When the band of the umbrella of CH3 bonded to C (one mode per cell) at the reacting site after the step O-SiMe3* + ZnEt2 → O-ZnEt* + SiMe3Et (earlier: SiMe3(NMe2) binds at O-H and loses NMe2 as HNMe2) on hydroxylated α-cristobalite SiO2(101) (single silanols, 4.9 OH/nm²) (simulation cell of 1.6 nm²) is calculated with rev-vdW-DF2 (remark: not checked against measurements; the product may have lower forms), the infrared band strength per cell for out-of-plane polarisation is 0.3 km/mol.